Calculations on Zr2O(11-20) surface [P-3m1] (thickness t = 8.2 Å) with r²SCAN yield a work function of 2.95 eV.
Calculations on a sheet of AgCrO3F [C2/m] (1 layer) with HSEsol yield an ionization potential (IP) of 8.32 eV.
Calculations on Co2Pd2Ni(110) surface [I4mm] (thickness t = 5.5 Å) with HSEsol (remark: doubtful: it includes the strain energy of another functional's geometry) yield a specific surface energy of 1.66 J/m².
Calculations on a neutral vacancy on the iridium sublattice (14-fold site) in Ir3RhIn4 [I4/mmm] (cell size N_atoms = 32) with r²SCAN yield a mean outward NN displacement Δr around the defect of -0.035 Å and a maximum host-atom displacement of 0.078 Å.
Calculations on ordered Sr2.5Ca0.5Zn2(110) surface [P4/mmm] (thickness t = 5.4 Å) with r²SCAN yield a specific surface energy of 0.52 J/m².
With r²SCAN, we obtain for CaYPt2(110) surface [Amm2] (thickness t = 10.0 Å) a mean nearest-neighbour distance of 2.816 Å, a slab thickness between the outermost nuclei of 8.844 Å and a shortest interatomic contact of 2.757 Å.
Calculations on IrRh4 [R-3m] with HSE06 yield a density of electronic states g(E) within roughly 0.2 eV on either side of the Fermi level of 0.899 states/eV per atom.
With PBEsol, we obtain for a neutral vacancy on the palladium sublattice (site 1 of 3) in Ca2Pd4CuAs3 [P-4m2] (cell size N_atoms = 30) a density of electronic states g(E) within roughly 0.4 eV on either side of the Fermi level of 0.494 states/eV per atom.
Calculations on Hf2TiSiC4(11-20) surface [P3m1] (thickness t = 6.8 Å) with r²SCAN yield an ionization potential (IP) of 3.59 eV.
Calculations on NiAu3(110) surface [P4/mmm] (thickness t = 8.2 Å) with HSE06 (remark: doubtful) yield a density of electronic states g(E) within roughly 0.2 eV on either side of the Fermi level of 0.400 states/eV per atom.
Calculations on Sr2LaCoMnO7 [I4mm] with HSE06 yield a density of electronic states g(E) within roughly 0.4 eV on either side of the Fermi level of 0.141 states/eV per atom, a spin polarisation in the vicinity of the Fermi level of -0.96 % and a maximum spin magnetic moment on a single atom of 2.665 μ_B.
With r²SCAN, we obtain for Ba5AuAg4(110) surface [P4/mmm] (thickness t = 8.5 Å) a work function of 2.41 eV.